According to r²SCAN-D4/SMD//B3LYP-D4, the aqueous cleavage of the Si-N bond of Si(CH3)(OH)2-NHSiH3 (a cluster model of SiCN) by two HF (3 further explicit waters, etchant at 1 mol/L, its parts already together, associative path) (remark: this method missed its lab check; the change with temperature is unreliable; ωB97M-V's Si-N barriers are far below those from measured etch rates) has a log10 of the per-bond transition state theory rate in s⁻¹ at 80 °C with 1 M preformed etchant complex of 5.7.
At the LC-ωPBE-D3(BJ)/SMD//B3LYP-D4 level, the aqueous oxidation of the Si-Si bond of SiH-Si under the dimer of a nine-atom cage cut from Si(100) and capped with H (a cluster model of silicon) by peracetic acid (extra explicit H2O: 3, etchant: 1 mol/L, reaction type: multistep oxidation) (remark: this method missed its lab check; the change with temperature is unreliable) shows a per-bond log10 TST rate (rate in s⁻¹) for 1 M etchant at T = 80 °C of -7.8.
According to ωB97M-V/C-PCM//B3LYP-D4, water-induced Zr–O bond scission in aqueous Zr(OH)3-OZr(OH)3 (a molecular model of ZrO2) (+2 explicit H2O, pure H2O, hydrolysis) (remark: this method missed its lab check; the change with temperature is unreliable; rough, as its top isn't a saddle; the metal has fewer neighbors than in many solids, so may react far more easily than its film; the metal may hold too few waters; ωB97M-V's barriers on metals are below measured ones; forms with a further bridge, which can be much lower, were left out) has a log10 of the per-bond transition state theory rate in s⁻¹ at 80 °C in pure H2O of 1.6 and a log10 of the per-bond transition state theory rate in s⁻¹ at 160 °C in pure H2O of 3.6.
According to LC-ωPBE-D3(BJ)/SMD//B3LYP-D4, aqueous In-N scission with HCl as the etching species (In(OH)2(H2O)-NHIn(OH)2(H2O) cluster for InN) (via initial addition of the incoming ligand to the metal, 1 M etchant as a preformed complex, 3 added explicit waters) (remark: this method missed its lab check; the change with temperature is unreliable; the metal has fewer neighbors than in many solids, so may react far more easily than its film; the metal may hold too few waters; ωB97M-V's barriers on metals are below measured ones; forms with a further bridge, which can be much lower, were left out) has a log10 of the per-bond transition state theory rate in s⁻¹ at 80 °C with 1 M preformed etchant complex of 3.7.
At the ωB97M-V/C-PCM//B3LYP-D4 level, the aqueous cleavage of the Zr-O bond of Zr(OH)3-OZr(OH)3 (a cluster model of ZrO2) by acetic acid (3 further explicit waters, etchant at 1 mol/L, a path on which the metal first binds the new group) (remark: this method missed its lab check; the change with temperature is unreliable; the metal has fewer neighbors than in many solids, so may react far more easily than its film; the metal may hold too few waters; ωB97M-V's barriers on metals are below measured ones; forms with a further bridge, which can be much lower, were left out) shows a per-bond log10 TST rate (rate in s⁻¹) for 1 M etchant at T = 80 °C of 3.8.
According to r²SCAN-D4/SMD//B3LYP-D4, Si–Ge oxidation by H2O2(aq) in SiGe modeled as the Si(OH)3-Ge(SiH3)3 cluster (extra explicit H2O: 3, etchant: 1 mol/L, reaction type: multistep oxidation) (remark: this method missed its lab check; the change with temperature is unreliable; ωB97M-V's barriers for Ge and SiGe are far above those from measured etch rates) has a per-bond log10 TST rate (rate in s⁻¹) for 1 M etchant at T = 80 °C of 3.2.
According to r²SCAN-D4/SMD//B3LYP-D4, the Si(OSiH3)(SiH3)2-H + H2O2 + NH3 reaction in water oxidizing the Si-H bond (cluster model of silicon's native oxide) (3 additional explicit water molecules, 1 M preassociated etchant, stepwise oxidation) (remark: this method missed its lab check; the change with temperature is unreliable) has a log10 of the per-bond transition state theory rate in s⁻¹ at 80 °C with 1 M preformed etchant complex of 6.5.
At the ωB97M-V/C-PCM//B3LYP-D4 level, the cleavage of the Ge–O bond of GeH3-OH by HF in the presence of H3O⁺ in water (associative route in 1 M pre-associated etchant with 3 extra explicit solvent waters) (remark: this method missed its lab check; the change with temperature is unreliable) shows a log10 of the per-bond transition state theory rate in s⁻¹ at 80 °C with 1 M preformed etchant complex of 10.1.
At the ωB97M-V/C-PCM//B3LYP-D4 level, Si–C bond breaking by HF molecules in aqueous solution for SiF3–CH2OH, a cluster model of an unexposed or plasma-treated low-k dielectric film (plus 3 explicit H2O, etchant conc. 1 M, proceeding associatively) (remark: this method missed its lab check; the change with temperature is unreliable) shows a per-bond log10 TST rate (rate in s⁻¹) for 1 M etchant at T = 80 °C of -7.3.
According to ωB97M-V/C-PCM//B3LYP-D4, the aqueous cleavage of the Si-O bond of Si(OH)3-OC2H5 (a cluster model of deposited SiO2) by water (3 further explicit waters, in pure water, associative path) (remark: this method missed its lab check; the change with temperature is unreliable) has a log10 of the per-bond transition state theory rate in s⁻¹ at 80 °C in pure H2O of -3.9 and a log10 of the per-bond transition state theory rate in s⁻¹ at 160 °C in pure H2O of -2.7.
At the LC-ωPBE-D3(BJ)/SMD//B3LYP-D4 level, the Si(OSiH3)2(SiH3)-H + H2O2 + HCl reaction in water oxidizing the Si-H bond (cluster model of silicon's native oxide) (3 extra explicit H2O, preassociated etchant at 1 mol/L, concerted oxidation) (remark: this method missed its lab check; the change with temperature is unreliable) shows a log10 of the per-bond transition state theory rate in s⁻¹ at 80 °C with 1 M preformed etchant complex of -10.2.
According to r²SCAN-D4/SMD//B3LYP-D4, the attack of aqueous HF2⁻ on the SiGe cluster model SiF3-Si(SiH3)2GeH3 with cleavage of the Si–Si bond (plus 3 explicit H2O, etchant conc. 1 M, proceeding associatively) (remark: this method missed its lab check; the change with temperature is unreliable) has a per-bond log10 TST rate (rate in s⁻¹) for 1 M etchant at T = 80 °C of 8.1.
At the r²SCAN-D4/SMD//B3LYP-D4 level, Si-O bond scission in Si(OSiH3)(CH3)2-OSiH3 (low-k OSG cluster model) by aqueous HF in the presence of H3PO4 (associative route in 1 M pre-associated etchant with 3 extra explicit solvent waters) (remark: this method missed its lab check; the change with temperature is unreliable) shows a log10 of the per-bond transition state theory rate in s⁻¹ at 80 °C with 1 M preformed etchant complex of -1.0 and a log10 of the per-bond transition state theory rate in s⁻¹ at 160 °C with 1 M preformed etchant complex of -0.4.
At the LC-ωPBE-D3(BJ)/SMD//B3LYP-D4 level, aqueous Si-O scission with H3PO4 as the etching species (SiF3-OSi(OH)3 cluster for SiO2) (plus 4 explicit H2O, etchant conc. 1 M, proceeding associatively) (remark: this method missed its lab check; the change with temperature is unreliable; the vibrations don't confirm a saddle) shows a per-bond log10 TST rate (rate in s⁻¹) for 1 M etchant at T = 80 °C of 5.2 and a per-bond log10 TST rate (rate in s⁻¹) for 1 M etchant at T = 160 °C of 4.3.
According to r²SCAN-D4/SMD//B3LYP-D4, the bond-cleaving attack of HF, accompanied by H3PO4, on the Si–N bond of the Si3N4 cluster model Si(NH2)2(OH)-N(SiH3)2 in water (associative route in 1 M pre-associated etchant with 3 extra explicit solvent waters) (remark: this method missed its lab check; the change with temperature is unreliable; probably overstates the barrier, as another protonated group would leave first; ωB97M-V's Si-N barriers are far below those from measured etch rates) has a log10 of the per-bond transition state theory rate in s⁻¹ at 80 °C with 1 M preformed etchant complex of 6.4 and a log10 of the per-bond transition state theory rate in s⁻¹ at 160 °C with 1 M preformed etchant complex of 7.8.
According to PBE0-D3(BJ)/SMD//B3LYP-D4, the aqueous oxidation of the Ge-H bond of Ge(GeH3)3-H (a cluster model of germanium) by peracetic acid with HF (3 extra explicit H2O, preassociated etchant at 1 mol/L, concerted oxidation) (remark: this method missed its lab check; the change with temperature is unreliable; B3LYP-D4 and ωB97M-V disagree, so the saddle may be misplaced; ωB97M-V's barriers for Ge and SiGe are far above those from measured etch rates) has a log10 of the per-bond transition state theory rate in s⁻¹ at 80 °C with 1 M preformed etchant complex of -1.4.
At the PBE0-D3(BJ)/SMD//B3LYP-D4 level, the aqueous-phase reaction of HF2⁻ with Si(SiH3)(OH)2-SiH3 (Si cluster model) that breaks the Si-Si bond (plus 2 explicit H2O, etchant conc. 1 M, proceeding associatively) (remark: this method missed its lab check; the change with temperature is unreliable) shows a per-bond log10 TST rate (rate in s⁻¹) for 1 M etchant at T = 80 °C of 3.0.
According to r²SCAN-D4/SMD//B3LYP-D4, the aqueous cleavage of the Si-N bond of SiH(OH)2-NHSiH3 (a cluster model of silicon nitride) by F⁻ with NH4⁺ (3 further explicit waters, etchant at 1 mol/L, its parts already together, associative path) (remark: this method missed its lab check; the change with temperature is unreliable; ωB97M-V's Si-N barriers are far below those from measured etch rates) has a log10 of the per-bond transition state theory rate in s⁻¹ at 80 °C with 1 M preformed etchant complex of 4.9.
At the r²SCAN-D4/SMD//B3LYP-D4 level, the aqueous reaction Al(OH)2(H2O)-OSi(OH)3 + HBr (Al–O cleavage, Al silicate cluster model) (via initial addition of the incoming ligand to the metal, 1 M etchant as a preformed complex, 3 added explicit waters) (remark: this method missed its lab check; the change with temperature is unreliable; the metal has fewer neighbors than in many solids, so may react far more easily than its film; the metal may hold too few waters; ωB97M-V's barriers on metals are below measured ones; forms with a further bridge, which can be much lower, were left out) shows a log10 of the per-bond transition state theory rate in s⁻¹ at 80 °C with 1 M preformed etchant complex of 3.5.
At the PBE0-D3(BJ)/SMD//B3LYP-D4 level, aqueous Zr-O scission with H3PO4 as the etching species (Zr(OH)F2-OZr(OH)3 cluster for ZrO2) (3 extra explicit H2O, [etchant] = 1 M, incoming ligand coordinates to the metal first) (remark: this method missed its lab check; the change with temperature is unreliable; the metal has fewer neighbors than in many solids, so may react far more easily than its film; the metal may hold too few waters; ωB97M-V's barriers on metals are below measured ones; forms with a further bridge, which can be much lower, were left out) shows a per-bond log10 TST rate (rate in s⁻¹) for 1 M etchant at T = 80 °C of 4.9 and a per-bond log10 TST rate (rate in s⁻¹) for 1 M etchant at T = 160 °C of 6.3.
According to LC-ωPBE-D3(BJ)/SMD//B3LYP-D4, the aqueous oxidation of the Si-H bond of Si(GeH3)3-H (a cluster model of SiGe) by ClO⁻ (3 further explicit waters, etchant at 1 mol/L, multistep oxidation) (remark: this method missed its lab check; the change with temperature is unreliable; only the oxidant's O transfer was searched, and its Cl transfer may be much faster) has a per-bond log10 TST rate (rate in s⁻¹) for 1 M etchant at T = 80 °C of -7.6.
According to PBE0-D3(BJ)/SMD//B3LYP-D4, the reaction of the H2PO4⁻ anion with Sn(OH)3–OSn(OH)3 (model compound for SnO2) that cleaves the Sn–O linkage in water (3 extra explicit H2O, [etchant] = 1 M, incoming ligand coordinates to the metal first) (remark: this method missed its lab check; the change with temperature is unreliable; rough, as its top isn't a saddle; the metal has fewer neighbors than in many solids, so may react far more easily than its film; the metal may hold too few waters; ωB97M-V's barriers on metals are below measured ones; forms with a further bridge, which can be much lower, were left out) has a per-bond log10 TST rate (rate in s⁻¹) for 1 M etchant at T = 80 °C of 7.6 and a per-bond log10 TST rate (rate in s⁻¹) for 1 M etchant at T = 160 °C of 8.6.
According to PBE0-D3(BJ)/SMD//B3LYP-D4, Ge–H bond rupture in aqueous medium with F⁻ as the etching species (SiGe represented by the cluster GeH2(SiH3)–H) (direct mechanism with no adduct intermediate, 3 additional explicit waters, etchant concentration 1 mol/L) (remark: this method missed its lab check; the change with temperature is unreliable; ωB97M-V's barriers for Ge and SiGe are far above those from measured etch rates) has a per-bond log10 TST rate (rate in s⁻¹) for 1 M etchant at T = 80 °C of -12.4.
At the ωB97M-V/C-PCM//B3LYP-D4 level, the aqueous cleavage of the Si-O bond of Si(OSiH3)(OH)2-OSiH3 (a cluster model of SiO2) by acid hydrolysis with H3O⁺ (6 further explicit waters, etchant at 1 mol/L, associative path) (remark: this method missed its lab check; the change with temperature is unreliable; probably too high, as the hydronium must stay beside the bond) shows a per-bond log10 TST rate (rate in s⁻¹) for 1 M etchant at T = 80 °C of -2.1 and a per-bond log10 TST rate (rate in s⁻¹) for 1 M etchant at T = 160 °C of -1.4.